Calculations on the rhombohedral Be6NiZn(11-20) surface (R-3m) (slab thickness = 3.7 Å) with PET-OMat-S (machine-learned potential) yield a γ_surf of 1.54 J m-2.
Calculations on the monoclinic Pd8InAl2(100) surface (C2/m) (slab thickness = 12.9 Å) with HSE12 (remark: doubtful: it includes the strain energy of another functional's geometry) yield a γ_surf of 1.59 J m-2.
With r²SCAN+rVV10, we obtain for the (100) surface of SrNiGa3 (I4mm) (10.7 Å film) a γ_surf of 1.17 J m-2.
With DFT-LDA, we obtain for the cubic TiMnIrZn(110) surface (F-43m) (slab thickness = 6.3 Å) (remark: doubtful: it includes the strain energy of another functional's geometry) a γ_surf of 2.27 J m-2.
With DFT (PBEsol), we obtain for the orthorhombic ScNiCu(100) surface (Cmcm) (slab thickness = 7.9 Å) a γ_surf of 1.82 J m-2.
Calculations on the tetragonal TiTaMoAl(110) surface (P4mm) (slab thickness = 9.2 Å) with rev-vdW-DF2 (remark: doubtful: it includes the strain energy of another functional's geometry) yield a γ_surf of 2.38 J m-2.
With MACE-MPA-0 (machine-learned potential), we obtain for the tetragonal Ag2In2Sn(100) surface (P4/mbm) (slab thickness = 16.4 Å) (remark: doubtful: the cells may differ in a second way, such as a distortion that only some of them made, so their differences needn't come from the stated change) a γ_surf of 0.52 J m-2.
With PET-MAD-S 1.6+D3(BJ) (machine-learned potential), we obtain for the orthorhombic InGaSSe(100) surface (Pmn2_1) (slab thickness = 5.8 Å) a γ_surf of 0.79 J m-2.
With AM05, we obtain for the orthorhombic YNbN2(100) surface (Pnma) (slab thickness = 11.2 Å) (remark: doubtful: it includes the strain energy of another functional's geometry) a γ_surf of 2.81 J m-2.
With r2SCAN meta-GGA, we obtain for the monoclinic LaBS3(100) surface (P2_1/m) (slab thickness = 5.0 Å) a γ_surf of 0.21 J m-2.
With DFT (PBEsol), we obtain for the orthorhombic SrCaAuN(001) surface (Cmcm) (slab thickness = 9.8 Å) a γ_surf of 0.63 J m-2.
With HSE06 hybrid DFT, we obtain for the trigonal VHfNbC3(11-20) surface (P3m1) (slab thickness = 7.8 Å) (remark: doubtful: it includes the strain energy of another functional's geometry) a γ_surf of 3.33 J m-2.
Calculations on the monoclinic CsTlTeSe2(010) surface (C2/m) (slab thickness = 10.7 Å) with vdW-DF3-opt2 (remark: doubtful: it includes the strain energy of another functional's geometry) yield a γ_surf of 0.24 J m-2.
Calculations on the tetragonal Ru4AuAl5(110) surface (P4/mmm) (slab thickness = 8.6 Å) with PET-OMat-S (machine-learned potential) yield a γ_surf of 1.79 J m-2.
Calculations on the rhombohedral Mg4PtSi2(11-20) surface (R-3m) (slab thickness = 4.4 Å) with HISS (remark: doubtful: it includes the strain energy of another functional's geometry) yield a γ_surf of 0.87 J m-2.
Calculations on the hexagonal MgYRh(10-10) surface (P-62m) (slab thickness = 12.5 Å) with optB88-vdW (remark: doubtful: it includes the strain energy of another functional's geometry) yield a γ_surf of 1.25 J m-2.
With HSE06 hybrid DFT, we obtain for the (001) surface plane of monoclinic nickel metavanadate (NiV2O6) (C2/c) (slab thickness = 8.0 Å) a γ_surf of 0.74 J m-2.
Calculations on the orthorhombic La5NiTe2(010) surface (Pbam) (slab thickness = 18.8 Å) with DFT-LDA (remark: doubtful: it includes the strain energy of another functional's geometry) yield a γ_surf of 0.85 J m-2.
Calculations on the tetragonal Ti3MoC4(100) surface (I4/mmm) (slab thickness = 4.3 Å) with DFT (PBEsol) yield a γ_surf of 1.89 J m-2.
With DFT (PBEsol), we obtain for the monoclinic CdGePAs(010) surface (Cc) (slab thickness = 4.1 Å) a γ_surf of 0.53 J m-2.
With mBEEF, we obtain for the orthorhombic Ga2Al3PAs4(010) surface (Imm2) (slab thickness = 8.0 Å) (remark: doubtful: it includes the strain energy of another functional's geometry) a γ_surf of 0.78 J m-2.
With MS0, we obtain for the cubic HfFeIrGa(110) surface (F-43m) (slab thickness = 4.3 Å) (remark: doubtful: it includes the strain energy of another functional's geometry) a γ_surf of 2.06 J m-2.
With HSE06 hybrid DFT, we obtain for the (010) surface of CsNa2F3 (Immm) (4.6 Å film) a γ_surf of 0.26 J m-2.
Calculations on the (10-11) surface of SrLa2 (P-3m1) (18.6 Å film) with HSE06 hybrid DFT (remark: doubtful: it includes the strain energy of another functional's geometry) yield a γ_surf of 0.60 J m-2.
Calculations on the rhombohedral Y2ScAlO6(11-20) surface (R-3) (slab thickness = 5.5 Å) with r2SCAN meta-GGA yield a γ_surf of 1.23 J m-2.
With HSE06 hybrid DFT, we obtain for the (010) surface of SrBiO2Cl (P21/m) (6.3 Å film) a γ_surf of 0.50 J m-2.
With r²SCAN-L, we obtain for the (100) surface of KZrF5 (Immm) (10.4 Å film) (remark: doubtful: it includes the strain energy of another functional's geometry) a γ_surf of 0.34 J m-2.
Calculations on the tetragonal BaPdSiGe2(100) surface (I4mm) (slab thickness = 9.0 Å) with DFT (PBEsol) yield a γ_surf of 0.87 J m-2.
With HSE06 hybrid DFT, we obtain for the orthorhombic ScZnSn(100) surface (Pnma) (slab thickness = 13.3 Å) (remark: doubtful: it includes the strain energy of another functional's geometry) a γ_surf of 1.24 J m-2.
With HSE06 hybrid DFT, we obtain for the orthorhombic ScZr2Co(100) surface (Pnma) (slab thickness = 6.2 Å) (remark: doubtful: it includes the strain energy of another functional's geometry) a γ_surf of 1.81 J m-2.
With DFT (PBEsol), we obtain for the tetragonal SrScIn(100) surface (P4/nmm) (slab thickness = 9.8 Å) a γ_surf of 0.92 J m-2.
With HSE06 hybrid DFT, we obtain for the tetragonal BaNi2SnSb(100) surface (P4/nmm) (slab thickness = 9.0 Å) (remark: doubtful: it includes the strain energy of another functional's geometry) a γ_surf of 0.79 J m-2.